formula & functional & remark & result \\
\hline
CH$_{3}$CH* + O* -> CH$_{2}$CH* + OH* on Ru (0001) & harmonic transition-state theory on rev-vdW-DF2 & this method missed its lab check on barriers & log10 of the forward rate constant in s⁻¹ (200 °C, per site at unit coverages) -0.7; log10 of the forward rate constant in s⁻¹ (300 °C, per site at unit coverages) 1.6; log10 of the forward rate constant in s⁻¹ (400 °C, per site at unit coverages) 3.2; log10 of the backward rate constant in s⁻¹ (300 °C, per site at unit coverages) 5.2 \\
formation of cyclo[C(CH$_{2}$CH$_{3}$)CH$_{2}$CHCHCHCH]* and H* from cyclo[C(CH$_{2}$CH$_{3}$)CH$_{2}$CH$_{2}$CHCHCH]* on the Mo(111) facet & harmonic transition-state theory on optB88-vdW//rev-vdW-DF2 & the same calculation in rev-vdW-DF2 missed its lab check on barriers & log10 of the forward rate constant in s⁻¹ (200 °C) 10.4; log10 of the forward rate constant in s⁻¹ (300 °C) 10.8; log10 of the forward rate constant in s⁻¹ (400 °C) 11.2; log10 of the backward rate constant in s⁻¹ (300 °C, per site at unit coverages) 7.5; log10 of the reaction probability per collision from the gas (300 °C) 0.0 \\